First-principles data

Calculations on Mn at a substitutional site in silicon (charge state +1, 2 unpaired electrons, free-carrier scattering neglected, defect concentration 1 × 10²⁰ cm⁻³, T = 300 K, RTA) with r2SCAN + T-matrix and Boltzmann transport (remark: this method missed its lab check on dopants that give free carriers; leaves out scattering by the defect's spin or reorientation) yield a ν at 50% cumulative κ<sub>L</sub> of 1.5 THz and a phonon mean-free-path threshold below which 50% of heat conduction occurs of 1500 nm. With HSE06 (partly with r2SCAN force constants) + T-matrix and Boltzmann transport, we obtain for Ni on the Si site in 4H-silicon carbide (polytype 4H, h-type Si site, defect charge -2, unpaired electrons: 2, carrier scattering omitted, 1E20 defects/cm3, temperature 300 K, relaxation-time approx.) (remark: the same calculation in r2SCAN missed its lab check on dopants that give free carriers; the defect's scattering is probably a little low; leaves out scattering by the defect's spin or reorientation; from a small supercell, whose images affect the defect strongly) a ν at 50% cumulative κ<sub>L</sub> of 2.4 THz and a phonon mean-free-path threshold below which 50% of heat conduction occurs of 1900 nm.